DFT results

AM05 run on Au2AgAl (P4/mmm, tetragonal), in the Au2AgZn lattice finished: electronic DOS in a window of about ±0.2 eV centered on the Fermi energy = 0.245 states/eV per atom, average electron speed at the Fermi level = 10.56 10⁵ m/s
PET-OMAD-S (machine-learned potential) run on ordered In0.8Al0.2P (R3m, rhombohedral) finished: elastic stiffness c44 = 28.59 GPa, νH = 0.295, Vickers hardness HV from an empirical formula = 4.916 GPa, speed of sound (longitudinal, polycrystalline) = 5.061 km s⁻¹, isotropic aggregate VS = 2.729 km s⁻¹, elastic Debye temperature θD = 312.9 K
PBEsol run on TiMoRu2 (Cmcm, orthorhombic) finished: electronic DOS in a window of about ±0.2 eV centered on the Fermi energy = 0.888 states/eV per atom, G_VRH = 93.67 GPa, VRH Young's modulus = 251.1 GPa, νH = 0.340, speed of sound (longitudinal, polycrystalline) = 6.203 km s⁻¹, isotropic aggregate VS = 3.052 km s⁻¹
CHGNet 0.3.0 (machine-learned potential) run on ordered MgSe0.5Te0.5 (P3m1, trigonal), biaxially strained by -1.5% in the (0001) plane finished: average volume per atom = 30.2 Å^3/atom
TM run on GaAl4N2As3 (I-4m2, tetragonal) finished: formation energy per atom = -0.47 eV atom⁻¹
vdW-DF2 run on Li2TaNbO6 (Amm2) finished: hole effective mass mh* harmonically averaged over directions = 3.114 mₑ
r2SCAN run on Pb2CdSnSe4 (R-3m) finished: average volume per atom = 27.2 Å^3/atom
r2SCAN run on HfMoSi (P-62m), on the lattice of TaMoSi finished: electrical resistivity at 300 K = 76.8 uOhm cm
r²SCAN+D4+SOC run on ordered CuGa0.5Al0.5Se2 (I-42m, tetragonal) finished: computed smallest direct gap = 0.638 eV
MACE-MPA-0 (machine-learned potential) run on Pt3CuAl2 (P4/mmm, tetragonal) finished: average volume per atom = 14.4 Å^3/atom
LDA run on PdSe2 (P21/c), +2% biaxial strain in the (001) plane, other dimensions held finished: strain energy = 15.39 meV atom⁻¹, average in-plane stress (σxx + σyy)/2 (tensile > 0) = 2.611 GPa
evGW@r²SCAN run on HgTl2F2 (I4/mmm, tetragonal) finished: computed band gap = 2.50 eV